Calculated properties

tungsten molybdenum nitride WMoN$_2$ (#164)
functional: DFT (PBEsol)
lowest zone-center optical phonon frequency (negative if imaginary): 145.3 cm^-1

strontium copper oxide SrCu$_2$O$_3$ (#65), at a pressure of 1.5 GPa
functional: DFT (r2SCAN)
lowest zone-center optical phonon frequency (negative if imaginary): 126.1 cm^-1